Calculated properties

RbHgPd2F8 (space group P-1) by hybrid DFT (HSE06) -> theoretical band gap 0.6 eV
CuMgRhO4 (space group Imma) by hybrid DFT (HSE06) -> theoretical band gap 0.2 eV
orthorhombic Bi2Ca3O (space group Cmcm) by hybrid DFT (HSE06) -> theoretical band gap 0.0 eV
orthorhombic Hf5Ge2Sb2 (space group Cmce) by DFT (r2SCAN) -> theoretical band gap 0.0 eV
tetragonal Sc4Sb2N (space group I4/mmm) by DFT (r2SCAN) -> theoretical band gap 0.0 eV
Ge3As2Te6 (space group R3m) by hybrid DFT (HSE06) -> theoretical band gap 0.0 eV
monoclinic TlRbSiSeS2 (space group C2/m) by hybrid DFT (HSE06) -> theoretical band gap 2.9 eV
monoclinic PuRhAgO6 (space group C2/c) by hybrid DFT (HSE06) -> theoretical band gap 0.4 eV